Computed values

formula	symmetry	case	theory	remark	result
Mg-Ti co-doped wurtzite GaN with 16.7% Mg and 16.7% Ti on the cation sites	-	(0001) film, in-plane biaxial strain -2%, a single quasi-random Ga$_{32}$Mg$_8$Ti$_8$N$_{48}$ configuration	r2SCAN	the same calculation in r2SCAN+rVV10 missed its lab check	optical permittivity perpendicular to c 5.71; optical permittivity along c 5.99
clean Ru(0001) surface	-	inhibitor layer of 1,2,4-triazole (bound by triazole → C2H3N3*), 0.6 molecules per nm² in a 1.57 nm² surface cell	r2SCAN+rVV10	-	mean length of the C-Ru bonds to the surface 2.19 Å; mean length of the N-Ru bonds to the surface 2.09 Å; mean Bader charge of a molecule's largest adsorbed fragment -1.08 e; change in the cell's dipole moment from the uninhibited surface (positive if its positive end points outward) 0.55 e Å
a parallel bilayer of MoS2 sliding from AbA BcB to AbA CaC stacking	-	at -1% biaxial strain, sites lettered from the bottom, anions in capitals	optB86b-vdW	not checked against measurements; sensitive to the choice of valence shells	interlayer binding energy 25.15 meV/Å²; sliding barrier 14.78 meV per unit cell; sliding barrier per area 1.743 meV/Å²; peak interlayer shear stress 489 MPa
Lu-doped wurtzite Al$_{0.83}$Sc$_{0.17}$N with Lu on 2.08% of cation sites	-	unstressed single-domain crystal, disorder represented by a single Al$_{39}$Sc$_8$LuN$_{48}$ quasirandom cell	PBEsol	not checked against measurements	elastic constant C11 322 GPa; elastic constant C12 141 GPa; elastic constant C13 124 GPa; elastic constant C33 255 GPa; elastic constant C44 97 GPa
β-Ga2O3	C2/m	vacancy of Ga next to interstitial H, in its lowest form at each charge	DD-r2SCAN	the supercell may bias an open shell's anisotropy; not checked against measurements	slope of the formation energy with tensile biaxial strain in the (001) plane (charge -1, Fermi level at the valence band top) 150 meV/%; slope of the formation energy with tensile strain under uniaxial stress along [100] (charge -1, Fermi level at the valence band top) 1 meV/%
amorphous HfO$_2$ surface with OH at an areal density of 6.7 nm⁻²	-	N atom (bonded to 3 C, and to Hf of the surface) of intact adsorbed NEt3, coverage 0.84 × 10¹⁴ cm⁻²	HSE06 ΔSCF on r2SCAN+rVV10 geometries	its lab check passed, but had no case like this; one small patch, and a learned potential made the glass	core-level N 1s binding energy (from the vacuum level of the adsorbate-free surface, calibrated to one measured line) 403.98 eV
the gas-phase dissociative electron attachment e⁻ + AlCl2(NHtBu) → AlCl2⁻ + NHtBu	-	-	B2GP-PLYP-D3(BJ)//ωB97X-D3(BJ)	not checked against measurements	thermochemical threshold energy at 0 K 2.06 eV
borophosphosilicate glass (Si$_{28}$B$_6$P$_4$O$_{75}$, B:P:Si = 3:2:14)	-	reaction Si-O + HF → Si-F + H-O of one molecule with one Si-O bond, for cleavage of one 1.63 Å bond selected for a low transition-state energy, where the attacked Si has 4 O neighbors and the departing O has 2 Si neighbors, with an Si–O–Si angle of 126°	r2SCAN+rVV10	barely checked against measurements; the glass is a bond-switching model; probably about 0.2 eV too low, to judge by coupled cluster on molecules; the highest of 2 saddles	transition-state energy (relative to the free gas and the empty glass) 0.48 eV; activation barrier (from the molecule's lowest state beside the bond) 0.80 eV
gas-phase oxidative addition MoCp2 + H2 → MoH2Cp2	-	-	PBE0-D3(BJ)//ωB97X-D3(BJ)	the same calculation in ωB97M-V missed its lab check on activation energies	activation enthalpy at 298 K (from separated reactants, triplet path) 73.7 kJ/mol
zinc blende GaN doped with 50% Sc on the cation sites	-	zero external stress, random alloy modelled by one Ga$_{24}$Sc$_{24}$N$_{48}$ SQS	r2SCAN+rVV10	not checked against measurements	energy relative to the wurtzite phase 105.8 meV per formula unit
gaseous tetrakis(diethylamido)hafnium (Hf(NEt2)4)	-	C atom (bonded to 2 H, N and C; one of 8 alike), isolated, in vacuum	r2SCAN+rVV10	-	bond length C-H 1.10 Å; bond length C-N 1.46 Å; bond length C-C 1.53 Å
α-cristobalite SiO$_2$(101) with a single-silanol density of 4.9 nm⁻²	-	band of the O-H stretch of OH bonded to Si (2 modes per cell) at the reacting site before the step O-H* + Mo(NtBu)2(NMe2)2 → O-Mo(NtBu)2(NMe2)* + HNMe2, in-plane cell area of 1.6 nm²	PBEsol	-	mean length of the stretching bonds 0.979 Å